First-principles data

| crystal | space group | system | theory | mean transverse normal strain [%] |
|---|---|---|---|---|
| ZrTiN<sub>2</sub> | P4/mmm | under uniaxial strain of +1.5% in the [001] direction | GGA-PBE | -0.271 |